Simulation summary

At the r²SCAN+U level, YCo3O6 (C2/m) shows an O a-axis RMS displacement at 298 K of 0.062 Å, an O rms displacement from equilibrium along b, ⟨u_b²⟩^(1/2), at 298 K of 0.062 Å and an rms displacement of O along c at 298 K of 0.066 Å.
At the r²SCAN+rVV10 level, Sr4Te3Se (P2/c) shows a F_vib(50 K) of 18 meV per atom, a F_vib(100 K) of 11 meV per atom, a F_vib(200 K) of -18 meV per atom, a F_vib(298 K) of -58 meV per atom, a F_vib(600 K) of -226 meV per atom and a F_vib(1000 K) of -510 meV per atom.